wurtzite AlN with Zr on 12.5% of the cation sites and compensating vacancies on 4.17% of the cation sites, stress-free, one quasi-random Al40Zr6N48 cell by r2SCAN+rVV10 (remark: this method missed its lab check) → electromechanical coupling kt² 14.5 %
Lu-doped wurtzite Al0.67Sc0.33N with Lu on 12.5% of cation sites, stress-free, one quasi-random Al26Sc16Lu6N48 cell by r2SCAN (remark: the same calculation in r2SCAN+rVV10 missed its lab check) → electromechanical coupling kt² 26.1 %
wurtzite BeO, stress-free by r2SCAN+rVV10 (remark: not checked against measurements) → electromechanical coupling kt² 0.2 %
wurtzite GaN with 8.33% Mg and 8.33% Hf on the cation sublattice, (0001) film at +2% biaxial strain, one quasi-random Ga40Mg4Hf4N48 cell by r2SCAN (remark: not checked against measurements) → electromechanical coupling kt² 6.8 %
B-doped wurtzite GaN with B on 8.33% of cation sites, stress-free, one quasi-random Ga44B4N48 cell by r2SCAN (remark: not checked against measurements) → electromechanical coupling kt² 0.7 %
wurtzite AlN with substitutional Be (4.17% of cations) and substitutional O (4.17% of anions), stress-free, one quasi-random Al46Be2N46O2 cell by r2SCAN (remark: the same calculation in r2SCAN+rVV10 missed its lab check) → electromechanical coupling kt² 6.7 %
Gd-doped wurtzite GaN with Gd on 16.7% of cation sites, stress-free, one quasi-random Ga40Gd8N48 cell by LDA (remark: not checked against measurements) → electromechanical coupling kt² 4.7 %
wurtzite AlN with 12.5% Sr and 12.5% Sn on the cation sublattice, stress-free, one quasi-random Al36Sr6Sn6N48 cell by HSE06 (remark: the same calculation in r2SCAN+rVV10 missed its lab check) → electromechanical coupling kt² 4.3 %